Computed values

rev-vdW-DF2 with spin-orbit coupling predicts that a 3-layer stack of H-MoTe2 in AbA BcB AbA stacking (stacking listed bottom to top, anions in uppercase, symmetric dual-gate doping, electronic temperature 300 K, fixed atomic positions) (remark: not checked against measurements; rough if the carriers fill a light pocket) has a Fermi energy minus valence-band-edge energy at a sheet hole density of 3×10¹³ cm⁻² of -8 meV, a Fermi energy minus valence-band-edge energy at a sheet hole density of 1×10¹³ cm⁻² of 15 meV, a Fermi energy minus valence-band-edge energy at a sheet hole density of 0.3×10¹³ cm⁻² of 41 meV, a Fermi level relative to the conduction band minimum at an electron density of 0.3×10¹³ cm⁻² of -66 meV, a Fermi level relative to the conduction band minimum at an electron density of 1×10¹³ cm⁻² of -33 meV and a Fermi level relative to the conduction band minimum at an electron density of 3×10¹³ cm⁻² of 1 meV.
LDA predicts that 3-layer WSe2 with AbA CaC AbA stacking (stacking listed bottom to top, anions in uppercase, symmetric dual-gate doping, electronic temperature 300 K, fixed atomic positions) (remark: not checked against measurements; rough if the carriers fill a light pocket) has a Fermi energy minus valence-band-edge energy at a sheet hole density of 3×10¹³ cm⁻² of -71 meV, a Fermi energy minus valence-band-edge energy at a sheet hole density of 1×10¹³ cm⁻² of -12 meV, a Fermi energy minus valence-band-edge energy at a sheet hole density of 0.3×10¹³ cm⁻² of 29 meV, a Fermi level relative to the conduction band minimum at an electron density of 0.3×10¹³ cm⁻² of -63 meV, a Fermi level relative to the conduction band minimum at an electron density of 1×10¹³ cm⁻² of -29 meV and a Fermi level relative to the conduction band minimum at an electron density of 3×10¹³ cm⁻² of 7 meV.
rev-vdW-DF2 with spin-orbit coupling gives the AbC/AcB structure of antiparallel (AP) bilayer HfS2 (stacking listed bottom to top, anions in uppercase, symmetric dual-gate doping, electronic temperature 300 K, fixed atomic positions) (remark: not checked against measurements; rough if the carriers fill a light pocket) a Fermi energy minus valence-band-edge energy at a sheet hole density of 3×10¹³ cm⁻² of -135 meV, a Fermi energy minus valence-band-edge energy at a sheet hole density of 1×10¹³ cm⁻² of -66 meV, a Fermi energy minus valence-band-edge energy at a sheet hole density of 0.3×10¹³ cm⁻² of -11 meV, a Fermi level relative to the conduction band minimum at an electron density of 0.3×10¹³ cm⁻² of -61 meV, a Fermi level relative to the conduction band minimum at an electron density of 1×10¹³ cm⁻² of -28 meV and a Fermi level relative to the conduction band minimum at an electron density of 3×10¹³ cm⁻² of 8 meV.
r2SCAN+rVV10 gives AbA-BcB-CaC-AbA stacked 4-layer WS2 (stacking listed bottom to top, anions in uppercase, symmetric dual-gate doping, electronic temperature 300 K, fixed atomic positions) (remark: not checked against measurements; rough if the carriers fill a light pocket) a Fermi energy minus valence-band-edge energy at a sheet hole density of 3×10¹³ cm⁻² of -96 meV, a Fermi energy minus valence-band-edge energy at a sheet hole density of 1×10¹³ cm⁻² of -24 meV, a Fermi energy minus valence-band-edge energy at a sheet hole density of 0.3×10¹³ cm⁻² of 19 meV, a Fermi level relative to the conduction band minimum at an electron density of 0.3×10¹³ cm⁻² of -59 meV, a Fermi level relative to the conduction band minimum at an electron density of 1×10¹³ cm⁻² of -27 meV and a Fermi level relative to the conduction band minimum at an electron density of 3×10¹³ cm⁻² of 17 meV.
r2SCAN+rVV10 gives 4L MoSe2 (AbA/BcB/AbA/BcB) (stacking listed bottom to top, anions in uppercase, symmetric dual-gate doping, electronic temperature 300 K, fixed atomic positions) (remark: not checked against measurements; rough if the carriers fill a light pocket) a Fermi energy minus valence-band-edge energy at a sheet hole density of 3×10¹³ cm⁻² of -61 meV, a Fermi energy minus valence-band-edge energy at a sheet hole density of 1×10¹³ cm⁻² of -11 meV, a Fermi energy minus valence-band-edge energy at a sheet hole density of 0.3×10¹³ cm⁻² of 29 meV, a Fermi level relative to the conduction band minimum at an electron density of 0.3×10¹³ cm⁻² of -71 meV, a Fermi level relative to the conduction band minimum at an electron density of 1×10¹³ cm⁻² of -39 meV and a Fermi level relative to the conduction band minimum at an electron density of 3×10¹³ cm⁻² of -10 meV.
LDA gives a 4-layer stack of InSe in AbbA BccB AbbA BccB stacking (sites lettered from the bottom, anions in capitals, doped by two symmetric gates, carriers at 300 K, atoms held fixed) (remark: not checked against measurements; rough if the carriers fill a light pocket) a Fermi energy minus valence-band-edge energy at a sheet hole density of 3×10¹³ cm⁻² of 9 meV, a Fermi energy minus valence-band-edge energy at a sheet hole density of 1×10¹³ cm⁻² of 45 meV, a Fermi energy minus valence-band-edge energy at a sheet hole density of 0.3×10¹³ cm⁻² of 79 meV, a Fermi level relative to the conduction band minimum at an electron density of 0.3×10¹³ cm⁻² of 78 meV, a Fermi level relative to the conduction band minimum at an electron density of 1×10¹³ cm⁻² of 163 meV and a Fermi level relative to the conduction band minimum at an electron density of 3×10¹³ cm⁻² of 430 meV.
rev-vdW-DF2 predicts that an antiparallel bilayer of SnSe2 in AbC AcB stacking (sites lettered from the bottom, anions in capitals, doped by two symmetric gates, carriers at 300 K, atoms held fixed) (remark: not checked against measurements; rough if the carriers fill a light pocket) has a Fermi energy minus valence-band-edge energy at a sheet hole density of 3×10¹³ cm⁻² of 1 meV, a Fermi energy minus valence-band-edge energy at a sheet hole density of 1×10¹³ cm⁻² of 37 meV, a Fermi energy minus valence-band-edge energy at a sheet hole density of 0.3×10¹³ cm⁻² of 70 meV, a Fermi level relative to the conduction band minimum at an electron density of 0.3×10¹³ cm⁻² of -36 meV, a Fermi level relative to the conduction band minimum at an electron density of 1×10¹³ cm⁻² of 5 meV and a Fermi level relative to the conduction band minimum at an electron density of 3×10¹³ cm⁻² of 63 meV.
rev-vdW-DF2 with spin-orbit coupling gives a 4-layer stack of MoS2 in AbA BcB CaC AbA stacking (sites lettered from the bottom, anions in capitals, doped by two symmetric gates, carriers at 300 K, atoms held fixed) (remark: not checked against measurements; rough if the carriers fill a light pocket) a Fermi energy minus valence-band-edge energy at a sheet hole density of 3×10¹³ cm⁻² of -84 meV, a Fermi energy minus valence-band-edge energy at a sheet hole density of 1×10¹³ cm⁻² of -19 meV, a Fermi energy minus valence-band-edge energy at a sheet hole density of 0.3×10¹³ cm⁻² of 23 meV, a Fermi level relative to the conduction band minimum at an electron density of 0.3×10¹³ cm⁻² of -58 meV, a Fermi level relative to the conduction band minimum at an electron density of 1×10¹³ cm⁻² of -24 meV and a Fermi level relative to the conduction band minimum at an electron density of 3×10¹³ cm⁻² of 10 meV.
r2SCAN+rVV10 predicts that an H-type MoS2/WS2 heterobilayer with AbA/BaB stacking (bottom/top) (stacking written from the bottom layer up, anion sites capitalized, lattice mismatch fully accommodated by strain, field-effect doping with two symmetric gates, 300 K electronic temperature, no relaxation upon doping) (remark: not checked against measurements; rough if the carriers fill a light pocket) has a Fermi energy minus valence-band-edge energy at a sheet hole density of 3×10¹³ cm⁻² of -73 meV, a Fermi energy minus valence-band-edge energy at a sheet hole density of 1×10¹³ cm⁻² of -11 meV, a Fermi energy minus valence-band-edge energy at a sheet hole density of 0.3×10¹³ cm⁻² of 29 meV, a Fermi level relative to the conduction band minimum at an electron density of 0.3×10¹³ cm⁻² of -26 meV, a Fermi level relative to the conduction band minimum at an electron density of 1×10¹³ cm⁻² of 15 meV and a Fermi level relative to the conduction band minimum at an electron density of 3×10¹³ cm⁻² of 56 meV.
LDA gives the AbC/AcB structure of antiparallel (AP) bilayer PtSe2 (stacking listed bottom to top, anions in uppercase, symmetric dual-gate doping, electronic temperature 300 K, fixed atomic positions) (remark: not checked against measurements; rough if the carriers fill a light pocket) a Fermi energy minus valence-band-edge energy at a sheet hole density of 3×10¹³ cm⁻² of 7 meV, a Fermi energy minus valence-band-edge energy at a sheet hole density of 1×10¹³ cm⁻² of 44 meV, a Fermi energy minus valence-band-edge energy at a sheet hole density of 0.3×10¹³ cm⁻² of 78 meV, a Fermi level relative to the conduction band minimum at an electron density of 0.3×10¹³ cm⁻² of -49 meV, a Fermi level relative to the conduction band minimum at an electron density of 1×10¹³ cm⁻² of -10 meV and a Fermi level relative to the conduction band minimum at an electron density of 3×10¹³ cm⁻² of 38 meV.